Simulation summary

[PET-OMAD-S (machine-learned potential)] PtZn (space group Pmmn): bulk modulus = 180 GPa
[HSE06+D3(BJ)] C8H6Te2 (space group P21/c): bulk modulus = 11 GPa
[r²SCAN] tetragonal Nb2AuAl (space group I4/mmm): bulk modulus = 176 GPa
[PBEsol] cubic Ba2FeCoO6 (space group Fm-3m): bulk modulus = 148 GPa
[PET-OMat-S (machine-learned potential)] Ta2NbMo6 (space group C2/m): bulk modulus = 230 GPa
[MACE-MPA-0 (machine-learned potential)] orthorhombic PbCu2O3 (space group Pmmn) (remark: doubtful: it relaxed to a cell whose proportions differ from the given one's by over 8%): bulk modulus = 41 GPa
[HSE06] tetragonal BaAgAl3 (space group I4mm): bulk modulus = 55 GPa
[r2SCAN+rVV10] rhombohedral Pb2GeCl6 (space group R-3m): bulk modulus = 19 GPa
[PBEsol] Bi2SO5 (space group P1): bulk modulus = 51 GPa
[SevenNet-0 (machine-learned potential)] orthorhombic CrHfTaC3 (space group Imm2): bulk modulus = 263 GPa
[SevenNet-l3i5 (machine-learned potential)] hexagonal ScZrNi4Al2 (space group P-6m2): bulk modulus = 144 GPa
[PBEsol] cubic PdTe (space group F-43m): bulk modulus = 81 GPa
[PBEsol] SrLa4Mg (space group P4/mmm): bulk modulus = 25 GPa
[rVV10] C6H11NS5 (space group P1): bulk modulus = 13 GPa
[MACE-MPA-0 (machine-learned potential)] CsMoTeO6 (space group P312): bulk modulus = 49 GPa
[r²SCAN] GaAl4Sb5 (space group I-4m2): bulk modulus = 56 GPa
[r²SCAN] trigonal Hf6ScGaN (space group P3m1): bulk modulus = 116 GPa
[WC] tetragonal CsLiZnTe2 (space group I-4m2): bulk modulus = 23 GPa
[PET-MAD-S 1.6 (machine-learned potential)] Cu4Al3 (space group C2/m) (remark: doubtful: it relaxed to a cell whose proportions differ from the given one's by over 8%): bulk modulus = 116 GPa
[PBEsol] rhombohedral Y5N (space group R-3m): bulk modulus = 56 GPa
[PBEsol] cubic CuRuFeAl (space group F-43m): bulk modulus = 188 GPa
[PBEsol] monoclinic SrCaSe4 (space group C2/m): bulk modulus = 48 GPa
[MACE-MPA-0 (machine-learned potential)] orthorhombic Ta2Nb3Au (space group Cmmm): bulk modulus = 179 GPa
[PBEsol] cubic LuNi4Cu3O12 (space group Im-3): bulk modulus = 231 GPa
[MACE-MPA-0+D3(BJ) (machine-learned potential)] P2Se3 (space group P-3m1): bulk modulus = 46 GPa
[PET-OMat-S (machine-learned potential)] triclinic RuIrNi3Al5 (space group P-1), P-1 order with 67% unlike pairs: bulk modulus = 147 GPa
[SevenNet-0 (machine-learned potential)] tetragonal MnCo2Tl3 (space group P4/mmm): bulk modulus = 75 GPa
[rev-vdW-DF2] orthorhombic PtSi2 (space group Pnnm): bulk modulus = 150 GPa
[PBEsol] trigonal GaAl4BP6 (space group P3m1), on the lattice of GaAl4BAs6: bulk modulus = 53 GPa
[EAM (force field)] rhombohedral Zr2Fe3Ni (space group R-3m) (remark: not the ground state): bulk modulus = 191 GPa
[MACE-MPA-0 (machine-learned potential)] orthorhombic RhCo2Ni (space group Pmm2): bulk modulus = 219 GPa
[PBEsol] cubic Rh (space group Fm-3m): bulk modulus = 296 GPa [lab value: bulk modulus 270.4 GPa (300 K)]